Q: What does r2SCAN meta-GGA give for the TlCuHfS₃(010) surface [Cmcm] (terminated by Tl over 2 S)?
A: The outward relaxation of surface Tl atoms relative to the slab center is -0.40 Å.

Q: What does r2SCAN meta-GGA give for the (010) surface of NiPdSi2 [Pmc21] (ending in Pd over Si)?
A: The outward relaxation of surface Pd atoms relative to the slab center is -0.21 Å.

Q: What does r2SCAN meta-GGA give for the Ca₂Ni₃(010) surface [Cmce] (terminated by Ca over Ni)?
A: The outward relaxation of surface Ca atoms relative to the slab center is 0.02 Å.

Q: What does r2SCAN meta-GGA give for the SrLuCuSe₃(001) surface [Cmcm] (terminated by half a plane of SrCuSe over Se)?
A: The outward relaxation of surface Cu atoms relative to the slab center is -0.33 Å, the outward relaxation of surface Sr atoms relative to the slab center is -0.65 Å and the outward relaxation of surface Se atoms relative to the slab center is 0.16 Å.

Q: What does r2SCAN meta-GGA give for the TbCo₂B₂(101) surface [I4/mmm] (terminated by B over Co)?
A: The outward relaxation of surface B atoms relative to the slab center is -0.13 Å.

Task: estimate the r2SCAN meta-GGA result for the Ti₅Ga₃(101̄1) surface [P6₃/mcm] (terminated by Ga over Ti and Ti).
Answer: outward relaxation of surface Ga atoms relative to the slab center -0.90 Å

Q: What does r2SCAN+rVV10 give for the Bi(TeO₃)I(210) surface [P2₁/c] (terminated by TeO (out of BiTeO₂) over half a plane of O, Te, half a plane of I, O, half a plane of O, half a plane of I, half a plane of O, BiO (out of BiTeO₂) and Bi)?
A: The outward relaxation of surface Te atoms relative to the slab center is -0.22 Å and the outward relaxation of surface O atoms relative to the slab center is -0.68 Å.

Q: What does r2SCAN meta-GGA give for the (001) surface of Cu2CdGeS4 [I-42m] (ending in half a plane of Cu over 2 S)?
A: The outward relaxation of surface Cu atoms relative to the slab center is -1.01 Å.

Task: estimate the r2SCAN meta-GGA result for the (001) surface of La2HfO5 [Pnma] (ending in O over La).
Answer: outward relaxation of surface O atoms relative to the slab center -0.14 Å

Task: estimate the r2SCAN+rVV10 result for the (101̄1) face of dibarium nitride (Ba₂N) [R3̄m] (terminated by Ba over N).
Answer: outward relaxation of surface Ba atoms relative to the slab center -0.12 Å

Q: What does r2SCAN meta-GGA give for the (001) surface of RbNdW2O8 [C2/c] (ending in O over O and O)?
A: The outward relaxation of surface O atoms relative to the slab center is 0.04 Å.

Task: estimate the r2SCAN meta-GGA result for the CuNbO₃F(010) surface [P1̄] (terminated by O over Cu).
Answer: outward relaxation of surface O atoms relative to the slab center -0.14 Å

Task: estimate the r2SCAN meta-GGA result for the alpha-Ta₃P(100) surface (terminated by TaP over Ta).
Answer: outward relaxation of surface P atoms relative to the slab center -0.05 Å and outward relaxation of surface Ta atoms relative to the slab center -0.17 Å

Task: estimate the r2SCAN meta-GGA result for the (101) surface of LaCo2Ge2 [I4/mmm] (ending in Ge over Co).
Answer: outward relaxation of surface Ge atoms relative to the slab center 0.06 Å

Q: What does r2SCAN meta-GGA give for the ScTi₂Sn(001) surface [Cmcm] (terminated by ScTi₂Sn over ScTi₂Sn)?
A: The outward relaxation of surface Sc atoms relative to the slab center is -0.09 Å, the outward relaxation of surface Ti atoms relative to the slab center is -0.20 Å and the outward relaxation of surface Sn atoms relative to the slab center is 0.12 Å.

Q: What does r2SCAN meta-GGA give for the SrHfPt(102) surface [P4/nmm] (terminated by Hf over Pt)?
A: The outward relaxation of surface Hf atoms relative to the slab center is -0.10 Å.